- ordered Mg0.5Zn0.5O in P3m1, N_O defect (site 1 of 8), 12.5% N-doped: DFT (PBE) (remark: doubtful) net μ_spin per cell 0.177 μ_B, max. atomic spin moment ms 0.086 μ_B
- Rb2ZnNiCl6 in P-3, V_Cl^0 defect, simulation box of 30 atoms: DFT (r2SCAN) net μ_spin per cell 5 μ_B, max. atomic spin moment ms 1.539 μ_B
- disodium disulfide in P31m, Na_i^0 defect, simulation box of 36 atoms: DFT (PBE) (remark: doubtful) net μ_spin per cell 0.000 μ_B, max. atomic spin moment ms 0.000 μ_B
- Y2Sc2InN5 in I4/mmm, C_N defect (next to 1 In, 4 Sc and 1 Y), 4% C-doped: DFT (PBE) (remark: doubtful: the moment doesn't fit the electron count, so bands are partly filled on this k-mesh) net μ_spin per cell 0.556 μ_B, max. atomic spin moment ms 0.188 μ_B
- M'-yttrium orthotantalate, N_O defect (3-fold site), 6.25% N-doped: DFT (PBE) net μ_spin per cell 1 μ_B, max. atomic spin moment ms 0.541 μ_B
- Li2MgPb in P63/mmc, neutral Mg vacancy, 24-atom cell: PBE+D3 (remark: doubtful: the moment doesn't fit the electron count, so bands are partly filled on this k-mesh) net μ_spin per cell 0.704 μ_B, max. atomic spin moment ms 0.085 μ_B
- ordered WS1.5Se0.5 in P-3m1, Nb_W defect (next to 3 S and 3 Se), 8.33% Nb-doped: PBE+D3(BJ) (remark: doubtful) net μ_spin per cell 0.249 μ_B, max. atomic spin moment ms 0.047 μ_B
- B2 CoFe in Pm-3m, neutral Co vacancy, 32-atom cell: DFT (PBE) net μ_spin per cell 71.69 μ_B, max. atomic spin moment ms 2.891 μ_B
- Zn3In2S6 in P3m1, V_In^0 defect (6-fold site), simulation box of 33 atoms: r2SCAN+D3(BJ) (remark: doubtful: the moment doesn't fit the electron count, so bands are partly filled on this k-mesh) net μ_spin per cell 1.933 μ_B, max. atomic spin moment ms 0.293 μ_B
- LiH2N in C2, V_Li^0 defect (4-fold site), simulation box of 32 atoms: DFT-LDA net μ_spin per cell 1 μ_B, max. atomic spin moment ms 0.079 μ_B
- delafossite CuRhO2 in R-3m, neutral Cu vacancy, under +3% of biaxial strain in the (0001) plane, 28-atom cell: DFT (PBE) (remark: doubtful) net μ_spin per cell 0.932 μ_B
- NaInSe2 in R-3m, Ti_In defect, 14.3% Ti-doped: DFT-LDA (remark: doubtful) net μ_spin per cell 0.996 μ_B
- ditantalum pentoxide in Cmmm, N_O defect (site 1 of 3), 10% N-doped: DFT (PBEsol) net μ_spin per cell 1 μ_B, max. atomic spin moment ms 0.510 μ_B
- ordered CdS0.5Se0.5 in R3m, Sb_Se defect, 14.3% Sb-doped: PBE+D3(BJ) (remark: doubtful: the moment doesn't fit the electron count, so bands are partly filled on this k-mesh) net μ_spin per cell 0.866 μ_B, max. atomic spin moment ms 0.381 μ_B
- Tl2MnGeTe4 in I-42m, Sn_Ge defect, 1 of 4 replaced: DFT (PBE) net μ_spin per cell 0.000 μ_B, max. atomic spin moment ms 4.720 μ_B
- B3As2Sb in P3m1, neutral As vacancy (site 1 of 2), 24-atom cell: DFT (PBEsol) net μ_spin per cell 1 μ_B, max. atomic spin moment ms 0.124 μ_B